First-principles data

formula & symmetry & system & functional & frequency at 50% cumulative lattice thermal conductivity [cm⁻¹] & frequency at 90% cumulative lattice thermal conductivity [cm⁻¹] \\
\hline
TiAuAl & F$\bar{4}$3m & temperature: 300 K & r²SCAN & 59 & 125 \\
chalcopyrite-type ZnSiP$_{2}$ & - & temperature: 300 K & r²SCAN & 49 & 107 \\
Pd(BF4)F & P4/n & at 300 K & r²SCAN & 54 & 188 \\
Sr$_{2}$BiScO$_{6}$ & P2$_{1}$/c & temperature: 600 K & r²SCAN & 52 & 173 \\